Calculated properties

## orthorhombic RbBi$_{3}$O$_{4}$Br$_{2}$ (space group Amm2, #38)
r²SCANh results
V/N: 21.7 Å³/atom